Simulation summary

formula  case  theory  remark  thermochemical threshold at 0 K [eV]
the gas-phase dissociative electron attachment e⁻ + IrH(PF3)4 → Ir(PF3)4 + H⁻  -  B2GP-PLYP-D3(BJ)//ωB97X-D3(BJ)  not checked against measurements  3.01
the gas-phase ion-pair formation e⁻ + InMe3(OH2) → InMe3⁻ + H2O⁺ + e⁻  -  B2GP-PLYP-D3(BJ)//ωB97X-D3(BJ)  not checked against measurements  12.66
gas-phase ion-pair formation e⁻ + GaH3(NCMe) → GaH3⁻ + MeCN⁺ + e⁻  NCMe: acetonitrile  B2GP-PLYP-D3(BJ)//ωB97X-D3(BJ)  not checked against measurements  12.46
gas-phase ion-pair dissociation e⁻ + SnBr4 → SnBr3⁺ + Br⁻ + e⁻  -  CCSD(T)//ωB97X-D3(BJ)  not checked against measurements  7.93